First-principles data

Within ωB97M-V//ωB97X-D3(BJ), gaseous WO(OH) (name: hydroxooxotungsten) (remark: the doublet is spin-contaminated, so the true gap may differ much) is found to have a ΔE_elec (doublet − quartet) of 0.33 eV. gaseous ZrI (name: zirconium monoiodide) was studied in PBE0-D3(BJ)//ωB97X-D3(BJ) (remark: the doublet is spin-contaminated, so the true gap may differ much; a ground state's spin is unsure), where its ΔE_elec (doublet − quartet) equals 0.28 eV. Within PBE0-D3(BJ)//ωB97X-D3(BJ), gaseous Fe(CO)⁻ (quartet, anion of: carbonyliron) (remark: the doublet is spin-contaminated, so the true gap may differ much) is found to have a ΔE_elec (doublet − quartet) of 0.46 eV. gaseous Ta(OEt)⁺ (quartet, cation of: ethoxotantalum) was studied in r2SCAN-D4//ωB97X-D3(BJ) (remark: the doublet is spin-contaminated, so the true gap may differ much; a ground state's spin is unsure), where its ΔE_elec (doublet − quartet) equals 0.15 eV. Within ωB97M-V//ωB97X-D3(BJ), gaseous IrHCl2⁺ (quartet, cation of: dichlorohydridoiridium) (remark: the doublet is spin-contaminated, so the true gap may differ much) is found to have a ΔE_elec (doublet − quartet) of 0.17 eV. Within ωB97M-V//ωB97X-D3(BJ), gaseous CoCl⁻ (quartet, anion of: cobalt monochloride) (remark: the doublet is spin-contaminated, so the true gap may differ much) is found to have a ΔE_elec (doublet − quartet) of 0.41 eV. gaseous W(OH)3 (name: trihydroxotungsten) was studied in B2GP-PLYP-D3(BJ)//ωB97X-D3(BJ) (remark: a ground state's spin is unsure), where its ΔE_elec (doublet − quartet) equals 0.01 eV. gaseous W(CO)(NH3)⁻ (quartet, anion of: ammine(carbonyl)tungsten) was studied in r2SCAN-D4//ωB97X-D3(BJ) (remark: the doublet is spin-contaminated, so the true gap may differ much), where its ΔE_elec (doublet − quartet) equals 0.21 eV.